Relaxed structures from a DFT study of XeF2 adsorbed on amorphous HfO2 with 6.7 F per nm²

They can include metastable forms and reference structures, such as a clean host or a free molecule. Learned potentials proposed many of the starting structures, and made any amorphous part.

A slab (F10H6Hf28O55Xe), relaxed in r2SCAN+rVV10 with the first 49 atoms held:
100
Lattice="11.0452 0 0 -0.3012 10.8186 0 0 0 34" pbc="T T F"
H 3.936 6.808 5
O 4.146 7.473 5.655
H 0.503 1.544 6.021
H 2.618 3.776 6.006
O 1.034 0.885 6.479
O 1.971 3.436 6.627
H 6.892 8.544 6.691
O 1.544 9.102 6.869
O 9.528 8.735 7.066
Hf 3.057 7.979 7.209
H 4.377 10.627 7.22
O 2.018 6.307 7.3
O 4.565 9.685 7.311
O 6.901 8.257 7.61
Hf -0.088 9.996 7.559
O 10.165 4.413 7.75
Hf 2.333 1.742 7.914
O 4.261 1.958 7.916
Hf 1.026 4.792 7.981
H 6.879 6.044 7.958
O 9.872 0.572 8.287
O 6.962 5.309 8.578
O 7.571 2.533 8.751
Hf 8.725 8.243 8.782
O 1.72 0.124 8.932
Hf 5.617 9.168 9.042
O 1.548 3.061 9.13
Hf 8.717 4.309 9.109
O 3.958 7.954 9.117
Hf 5.618 2.347 9.356
O 9.403 6.454 9.389
O 10.53 9.066 9.431
O 5.564 0.263 9.567
Hf 8.797 1.012 9.78
O 7.66 9.826 9.836
O 0.983 5.385 9.872
O 5.046 4.194 9.951
O 6.887 7.56 9.973
O 9.74 2.813 10.215
Hf 6.206 5.764 10.69
O 1.466 8.172 10.661
Hf 0.733 10.249 10.7
Hf -0.152 6.857 10.828
Hf 0.517 3.438 10.92
O 7.726 4.499 10.956
O 4.279 2.079 11.061
O 6.846 1.814 11.203
Hf 3.387 7.977 11.179
O 5.192 9.052 11.168
O 9.952 0.182 11.264
O 0.981 1.5 11.349
O 4.184 6.148 11.363
O 10.293 5.047 11.611
O 2.784 10.203 11.585
Hf 5.149 0.311 11.657
Hf 7.39 8.709 11.733
Hf 4.036 3.96 11.81
O 9.414 8.121 11.807
O 2.049 4.109 12.179
O 6.867 6.838 12.386
O 6.693 10.45 12.505
Hf 7.384 3.164 12.622
O 5.774 4.383 12.659
O 0.426 9.904 12.727
O 0.401 6.86 12.929
Hf 10.741 1.073 12.991
O -0.044 3.157 13.237
O 2.966 8.104 13.234
O 8.814 1.79 13.325
O 4.456 0.134 13.58
O 3.783 2.755 13.553
Hf 10.291 5.132 13.593
O 8.302 4.743 13.763
Hf 10.137 8.619 13.757
Hf 2.231 10.123 13.761
O 7.893 8.679 13.897
O 1.53 1.204 14.028
O 6.436 1.869 14.076
Hf 1.906 3.318 14.113
Hf 7.839 0.185 14.176
Hf 7.504 6.619 14.241
O 3.305 5.23 14.351
Hf 1.89 6.871 14.394
O 9.558 10.519 14.352
O 9.493 6.828 14.619
F 5.475 7.174 14.707
O 0.841 5.032 14.843
Hf 4.635 1.642 14.938
O 0.948 8.624 14.867
F 3.281 0.02 15.629
F 5.22 3.658 15.651
Hf 4.624 5.585 15.738
F 6.469 10.721 15.796
F 2.834 2.722 15.889
F 6.774 5.676 15.951
F 3.159 7.101 16.059
F 5.001 1.48 17.084
F 4.211 5.261 17.583
Xe 3.907 2.223 18.715
F 2.951 2.863 20.289

A slab (F10H6Hf28O55Xe), relaxed in r2SCAN+rVV10 with the first 49 atoms held:
100
Lattice="11.0452 0 0 -0.3012 10.8186 0 0 0 34" pbc="T T F"
H 3.936 6.808 5
O 4.146 7.473 5.655
H 0.503 1.544 6.021
H 2.618 3.776 6.006
O 1.034 0.885 6.479
O 1.971 3.436 6.627
H 6.892 8.544 6.691
O 1.544 9.102 6.869
O 9.528 8.735 7.066
Hf 3.057 7.979 7.209
H 4.377 10.627 7.22
O 2.018 6.307 7.3
O 4.565 9.685 7.311
O 6.901 8.257 7.61
Hf -0.088 9.996 7.559
O 10.165 4.413 7.75
Hf 2.333 1.742 7.914
O 4.261 1.958 7.916
Hf 1.026 4.792 7.981
H 6.879 6.044 7.958
O 9.872 0.572 8.287
O 6.962 5.309 8.578
O 7.571 2.533 8.751
Hf 8.725 8.243 8.782
O 1.72 0.124 8.932
Hf 5.617 9.168 9.042
O 1.548 3.061 9.13
Hf 8.717 4.309 9.109
O 3.958 7.954 9.117
Hf 5.618 2.347 9.356
O 9.403 6.454 9.389
O 10.53 9.066 9.431
O 5.564 0.263 9.567
Hf 8.797 1.012 9.78
O 7.66 9.826 9.836
O 0.983 5.385 9.872
O 5.046 4.194 9.951
O 6.887 7.56 9.973
O 9.74 2.813 10.215
Hf 6.206 5.764 10.69
O 1.466 8.172 10.661
Hf 0.733 10.249 10.7
Hf -0.152 6.857 10.828
Hf 0.517 3.438 10.92
O 7.726 4.499 10.956
O 4.279 2.079 11.061
O 6.846 1.814 11.203
Hf 3.387 7.977 11.179
O 5.192 9.052 11.168
O 9.954 0.183 11.264
O 0.982 1.5 11.351
O 4.184 6.148 11.363
O 10.293 5.047 11.611
O 2.783 10.203 11.586
Hf 5.149 0.312 11.658
Hf 7.39 8.707 11.734
Hf 4.036 3.96 11.811
O 9.412 8.121 11.809
O 2.049 4.11 12.178
O 6.867 6.838 12.387
O 6.695 10.451 12.504
Hf 7.388 3.167 12.618
O 5.776 4.383 12.656
O 0.425 9.902 12.726
O 0.4 6.861 12.931
Hf 10.741 1.072 12.993
O -0.043 3.156 13.239
O 2.966 8.103 13.233
O 8.814 1.786 13.324
O 4.453 0.134 13.582
O 3.782 2.751 13.55
Hf 10.29 5.133 13.595
O 8.301 4.743 13.764
Hf 10.136 8.617 13.76
Hf 2.23 10.121 13.757
O 7.888 8.679 13.901
O 1.53 1.199 14.033
O 6.437 1.873 14.06
Hf 1.908 3.319 14.115
Hf 7.835 0.186 14.175
Hf 7.499 6.617 14.245
O 3.303 5.222 14.356
Hf 1.895 6.868 14.397
O 9.555 10.517 14.355
O 9.49 6.828 14.621
F 5.471 7.161 14.712
O 0.84 5.033 14.844
Hf 4.648 1.646 14.935
O 0.95 8.624 14.868
F 3.284 0.011 15.639
F 5.241 3.648 15.629
Hf 4.624 5.565 15.75
F 6.417 10.751 15.776
F 2.833 2.725 15.886
F 6.777 5.675 15.959
F 3.161 7.101 16.058
F 4.918 1.494 17.101
F 4.193 5.242 17.58
Xe 3.411 1.285 18.546
F 2.083 1.082 19.962

A slab (F10H6Hf28O55Xe), relaxed in r2SCAN+rVV10 with the first 49 atoms held:
100
Lattice="11.0452 0 0 -0.3012 10.8186 0 0 0 34" pbc="T T F"
H 3.936 6.808 5
O 4.146 7.473 5.655
H 0.503 1.544 6.021
H 2.618 3.776 6.006
O 1.034 0.885 6.479
O 1.971 3.436 6.627
H 6.892 8.544 6.691
O 1.544 9.102 6.869
O 9.528 8.735 7.066
Hf 3.057 7.979 7.209
H 4.377 10.627 7.22
O 2.018 6.307 7.3
O 4.565 9.685 7.311
O 6.901 8.257 7.61
Hf -0.088 9.996 7.559
O 10.165 4.413 7.75
Hf 2.333 1.742 7.914
O 4.261 1.958 7.916
Hf 1.026 4.792 7.981
H 6.879 6.044 7.958
O 9.872 0.572 8.287
O 6.962 5.309 8.578
O 7.571 2.533 8.751
Hf 8.725 8.243 8.782
O 1.72 0.124 8.932
Hf 5.617 9.168 9.042
O 1.548 3.061 9.13
Hf 8.717 4.309 9.109
O 3.958 7.954 9.117
Hf 5.618 2.347 9.356
O 9.403 6.454 9.389
O 10.53 9.066 9.431
O 5.564 0.263 9.567
Hf 8.797 1.012 9.78
O 7.66 9.826 9.836
O 0.983 5.385 9.872
O 5.046 4.194 9.951
O 6.887 7.56 9.973
O 9.74 2.813 10.215
Hf 6.206 5.764 10.69
O 1.466 8.172 10.661
Hf 0.733 10.249 10.7
Hf -0.152 6.857 10.828
Hf 0.517 3.438 10.92
O 7.726 4.499 10.956
O 4.279 2.079 11.061
O 6.846 1.814 11.203
Hf 3.387 7.977 11.179
O 5.192 9.052 11.168
O 9.952 0.182 11.264
O 0.981 1.5 11.35
O 4.185 6.148 11.363
O 10.293 5.047 11.611
O 2.783 10.203 11.585
Hf 5.148 0.312 11.657
Hf 7.39 8.708 11.733
Hf 4.037 3.959 11.812
O 9.413 8.121 11.809
O 2.05 4.107 12.178
O 6.868 6.838 12.387
O 6.695 10.45 12.504
Hf 7.386 3.166 12.62
O 5.775 4.384 12.658
O 0.425 9.903 12.727
O 0.401 6.86 12.931
Hf 10.74 1.072 12.992
O -0.044 3.156 13.237
O 2.966 8.104 13.234
O 8.813 1.788 13.325
O 4.456 0.13 13.581
O 3.783 2.75 13.552
Hf 10.291 5.132 13.594
O 8.302 4.743 13.764
Hf 10.136 8.618 13.759
Hf 2.231 10.123 13.761
O 7.889 8.678 13.9
O 1.529 1.202 14.03
O 6.436 1.871 14.065
Hf 1.907 3.316 14.112
Hf 7.835 0.186 14.175
Hf 7.502 6.618 14.243
O 3.306 5.227 14.348
Hf 1.892 6.87 14.395
O 9.555 10.518 14.354
O 9.492 6.828 14.62
F 5.471 7.167 14.707
O 0.842 5.031 14.843
Hf 4.642 1.639 14.938
O 0.949 8.623 14.868
F 3.283 0.022 15.632
F 5.232 3.655 15.634
Hf 4.622 5.575 15.739
F 6.428 10.74 15.779
F 2.837 2.726 15.887
F 6.774 5.678 15.956
F 3.158 7.093 16.063
F 4.984 1.503 17.093
F 4.198 5.228 17.576
Xe 3.778 2.095 18.707
F 2.722 2.593 20.268

A slab (F10H6Hf28O55Xe), relaxed in r2SCAN+rVV10 with the first 49 atoms held:
100
Lattice="11.0452 0 0 -0.3012 10.8186 0 0 0 34" pbc="T T F"
H 3.936 6.808 5
O 4.146 7.473 5.655
H 0.503 1.544 6.021
H 2.618 3.776 6.006
O 1.034 0.885 6.479
O 1.971 3.436 6.627
H 6.892 8.544 6.691
O 1.544 9.102 6.869
O 9.528 8.735 7.066
Hf 3.057 7.979 7.209
H 4.377 10.627 7.22
O 2.018 6.307 7.3
O 4.565 9.685 7.311
O 6.901 8.257 7.61
Hf -0.088 9.996 7.559
O 10.165 4.413 7.75
Hf 2.333 1.742 7.914
O 4.261 1.958 7.916
Hf 1.026 4.792 7.981
H 6.879 6.044 7.958
O 9.872 0.572 8.287
O 6.962 5.309 8.578
O 7.571 2.533 8.751
Hf 8.725 8.243 8.782
O 1.72 0.124 8.932
Hf 5.617 9.168 9.042
O 1.548 3.061 9.13
Hf 8.717 4.309 9.109
O 3.958 7.954 9.117
Hf 5.618 2.347 9.356
O 9.403 6.454 9.389
O 10.53 9.066 9.431
O 5.564 0.263 9.567
Hf 8.797 1.012 9.78
O 7.66 9.826 9.836
O 0.983 5.385 9.872
O 5.046 4.194 9.951
O 6.887 7.56 9.973
O 9.74 2.813 10.215
Hf 6.206 5.764 10.69
O 1.466 8.172 10.661
Hf 0.733 10.249 10.7
Hf -0.152 6.857 10.828
Hf 0.517 3.438 10.92
O 7.726 4.499 10.956
O 4.279 2.079 11.061
O 6.846 1.814 11.203
Hf 3.387 7.977 11.179
O 5.192 9.052 11.168
O 9.954 0.183 11.263
O 0.983 1.5 11.351
O 4.185 6.148 11.362
O 10.293 5.047 11.611
O 2.783 10.203 11.586
Hf 5.148 0.312 11.658
Hf 7.39 8.707 11.734
Hf 4.036 3.96 11.811
O 9.412 8.122 11.809
O 2.049 4.11 12.177
O 6.867 6.837 12.387
O 6.696 10.45 12.503
Hf 7.387 3.167 12.618
O 5.776 4.384 12.655
O 0.425 9.902 12.727
O 0.4 6.861 12.931
Hf 10.741 1.072 12.992
O -0.044 3.156 13.237
O 2.966 8.104 13.233
O 8.814 1.787 13.324
O 3.782 2.75 13.548
O 4.453 0.131 13.582
Hf 10.29 5.134 13.595
O 8.301 4.743 13.765
Hf 10.136 8.617 13.76
Hf 2.229 10.122 13.759
O 7.887 8.678 13.901
O 1.529 1.201 14.034
O 6.437 1.871 14.058
Hf 1.907 3.319 14.112
Hf 7.835 0.185 14.174
Hf 7.498 6.617 14.245
O 3.304 5.223 14.351
Hf 1.895 6.869 14.397
O 9.555 10.517 14.354
O 9.489 6.828 14.621
F 5.467 7.158 14.709
O 0.84 5.032 14.843
Hf 4.647 1.644 14.933
O 0.95 8.624 14.869
F 3.283 0.021 15.64
F 5.245 3.649 15.62
Hf 4.621 5.562 15.748
F 6.417 10.748 15.775
F 2.838 2.733 15.883
F 6.774 5.678 15.962
F 3.159 7.093 16.062
F 4.942 1.5 17.096
F 4.184 5.218 17.575
Xe 3.469 1.485 18.59
F 2.172 1.453 20.048

A slab (F10H6Hf28O55Xe), relaxed in r2SCAN+rVV10 with the first 49 atoms held:
100
Lattice="11.0452 0 0 -0.3012 10.8186 0 0 0 34" pbc="T T F"
H 3.936 6.808 5
O 4.146 7.473 5.655
H 0.503 1.544 6.021
H 2.618 3.776 6.006
O 1.034 0.885 6.479
O 1.971 3.436 6.627
H 6.892 8.544 6.691
O 1.544 9.102 6.869
O 9.528 8.735 7.066
Hf 3.057 7.979 7.209
H 4.377 10.627 7.22
O 2.018 6.307 7.3
O 4.565 9.685 7.311
O 6.901 8.257 7.61
Hf -0.088 9.996 7.559
O 10.165 4.413 7.75
Hf 2.333 1.742 7.914
O 4.261 1.958 7.916
Hf 1.026 4.792 7.981
H 6.879 6.044 7.958
O 9.872 0.572 8.287
O 6.962 5.309 8.578
O 7.571 2.533 8.751
Hf 8.725 8.243 8.782
O 1.72 0.124 8.932
Hf 5.617 9.168 9.042
O 1.548 3.061 9.13
Hf 8.717 4.309 9.109
O 3.958 7.954 9.117
Hf 5.618 2.347 9.356
O 9.403 6.454 9.389
O 10.53 9.066 9.431
O 5.564 0.263 9.567
Hf 8.797 1.012 9.78
O 7.66 9.826 9.836
O 0.983 5.385 9.872
O 5.046 4.194 9.951
O 6.887 7.56 9.973
O 9.74 2.813 10.215
Hf 6.206 5.764 10.69
O 1.466 8.172 10.661
Hf 0.733 10.249 10.7
Hf -0.152 6.857 10.828
Hf 0.517 3.438 10.92
O 7.726 4.499 10.956
O 4.279 2.079 11.061
O 6.846 1.814 11.203
Hf 3.387 7.977 11.179
O 5.192 9.052 11.168
O 10.067 0.229 11.19
O 0.951 1.465 11.373
O 4.16 6.139 11.351
O 2.745 10.184 11.546
O 10.298 5.022 11.599
Hf 5.272 0.32 11.706
Hf 4.037 3.967 11.835
O 9.406 8.147 11.785
Hf 7.364 8.702 11.796
O 2.028 4.043 12.16
O 6.858 6.818 12.391
O 6.752 10.451 12.546
O 5.773 4.418 12.643
Hf 7.37 3.165 12.677
O 0.415 9.886 12.717
O 0.395 6.834 12.902
Hf 10.729 1.051 13.064
O 8.818 1.776 13.232
O 2.967 8.088 13.221
O -0.039 3.132 13.276
O 4.368 0.181 13.492
O 3.792 2.727 13.535
Hf 10.29 5.103 13.599
Hf 2.237 10.077 13.726
O 8.302 4.709 13.764
Hf 10.122 8.573 13.76
O 7.896 8.596 13.931
O 1.542 1.202 13.995
O 6.423 1.901 14.02
Hf 1.936 3.312 14.165
O 3.3 5.138 14.316
Hf 7.49 6.588 14.261
O 9.551 10.472 14.277
Hf 7.832 0.318 14.398
Hf 1.891 6.845 14.398
O 9.5 6.774 14.612
F 5.445 7.088 14.671
O 0.848 5.036 14.834
O 0.929 8.567 14.849
Hf 4.708 1.501 15.129
F 5.801 10.569 15.32
F 5.233 3.622 15.536
F 2.935 10.714 15.571
Hf 4.641 5.502 15.759
F 2.859 2.641 15.854
F 6.77 5.662 15.973
F 3.156 7.032 16.014
F 8.358 1.091 16.08
F 5.103 1.462 16.99
F 4.224 5.253 17.576
Xe 7.484 3.337 18.485

A slab (F10H6Hf28O55Xe), relaxed in r2SCAN+rVV10 with the first 49 atoms held:
100
Lattice="11.0452 0 0 -0.3012 10.8186 0 0 0 34" pbc="T T F"
H 3.936 6.808 5
O 4.146 7.473 5.655
H 0.503 1.544 6.021
H 2.618 3.776 6.006
O 1.034 0.885 6.479
O 1.971 3.436 6.627
H 6.892 8.544 6.691
O 1.544 9.102 6.869
O 9.528 8.735 7.066
Hf 3.057 7.979 7.209
H 4.377 10.627 7.22
O 2.018 6.307 7.3
O 4.565 9.685 7.311
O 6.901 8.257 7.61
Hf -0.088 9.996 7.559
O 10.165 4.413 7.75
Hf 2.333 1.742 7.914
O 4.261 1.958 7.916
Hf 1.026 4.792 7.981
H 6.879 6.044 7.958
O 9.872 0.572 8.287
O 6.962 5.309 8.578
O 7.571 2.533 8.751
Hf 8.725 8.243 8.782
O 1.72 0.124 8.932
Hf 5.617 9.168 9.042
O 1.548 3.061 9.13
Hf 8.717 4.309 9.109
O 3.958 7.954 9.117
Hf 5.618 2.347 9.356
O 9.403 6.454 9.389
O 10.53 9.066 9.431
O 5.564 0.263 9.567
Hf 8.797 1.012 9.78
O 7.66 9.826 9.836
O 0.983 5.385 9.872
O 5.046 4.194 9.951
O 6.887 7.56 9.973
O 9.74 2.813 10.215
Hf 6.206 5.764 10.69
O 1.466 8.172 10.661
Hf 0.733 10.249 10.7
Hf -0.152 6.857 10.828
Hf 0.517 3.438 10.92
O 7.726 4.499 10.956
O 4.279 2.079 11.061
O 6.846 1.814 11.203
Hf 3.387 7.977 11.179
O 5.192 9.052 11.168
O 9.931 0.153 11.237
O 0.966 1.484 11.343
O 4.155 6.153 11.344
O 10.282 5.06 11.613
O 2.748 10.185 11.551
Hf 5.238 0.325 11.659
Hf 4.01 3.959 11.819
Hf 7.369 8.746 11.805
O 9.447 8.066 11.867
O 2.014 4.087 12.263
O 6.811 6.864 12.417
Hf 7.359 3.187 12.601
O 5.765 4.415 12.603
O 0.39 9.858 12.707
O 6.667 10.435 12.656
Hf 10.643 1.025 12.941
O 0.562 6.681 13.05
O -0.078 3.11 13.169
O 8.771 1.804 13.28
O 3.073 8.229 13.262
O 4.333 0.319 13.464
O 3.764 2.844 13.612
Hf 10.271 5.06 13.584
O 8.324 4.738 13.685
Hf 2.219 10.173 13.685
Hf 10.109 8.61 13.798
O 7.928 8.576 13.947
O 1.454 1.132 14.006
O 3.692 5.619 13.99
O 6.388 2.034 14.059
Hf 1.85 3.096 14.13
Hf 7.518 6.599 14.248
O 9.492 10.489 14.269
Hf 7.802 0.431 14.43
Hf 2.04 7.06 14.403
O 9.545 6.753 14.628
O 0.983 8.673 14.86
Hf 4.625 1.598 14.974
O 2.78 5.003 14.993
F 5.636 7.228 15.005
F 0.468 4.509 15.16
F 6.02 0.098 15.576
F 3.018 10.75 15.569
F 6.79 5.392 15.833
F 2.797 2.43 15.882
F 5.026 3.575 15.912
Hf 4.706 5.581 15.9
F 8.354 1.155 16.131
F 3.286 7.174 16.081
Xe 0.353 0.34 17.575
F 4.566 5.647 17.776
